| crystal | space group | system | functional | result |
|---|---|---|---|---|
| LiVTe2 | P63/mmc, no. 194 | ε_biax = -1% in the (0001) plane | HSE | computed bandgap 0.72 eV |
| Sc2Au3Cu | P4mm | - | GGA-PBEsol | volume 17.1 Å³ per atom |